DFT results

K2NaCuF6 in Fm-3m, No. 225; DFT-PBEsol (remark: not the ground state); Hill Young's modulus E_H 63.67 GPa; elastic stiffness coefficient c11 100.2 GPa; elastic stiffness coefficient c12 21.83 GPa; largest local magnetic moment (spin contribution) 1.098 μB
NiPdSi in P-62m, No. 189; DFT-PBEsol (remark: doubtful); Hill Young's modulus E_H 121.1 GPa